Simulation summary

hydroxylated MgO(111), with 13.1 bridging OH per nm², after replacing 3.3 OH per nm² by Cl, 0.92 nm² cell by r2SCAN+rVV10 (remark: from a provisional projection) → mean Cl-Mg ICOHP (added Cl bonded to 3 Mg) -1.11 eV, mean Cl-Mg bond order ICOBI (added Cl bonded to 3 Mg) 0.13